Task: estimate the HSE06 on r2SCAN geometries result for an O atom (bonded to 2 In and 1 Ga; to 2 In, 1 Ga and 1 Zn without the defect; 3.75 Å from the defect) at interstitial H (charge -1; as H on metal; nearest metals Ga at 1.6 Å, Zn at 2.0 Å, Ga at 2.8 Å, In at 3.0 Å and Ga at 3.3 Å) in amorphous form of InGaZnO4 (remark: such values missed their lab check; a learned potential made the glass; usually not the lowest form at this charge; includes a lasting rearrangement of the glass).
Answer: C_Q (e²qQ/h) of ¹⁷O 5.14 MHz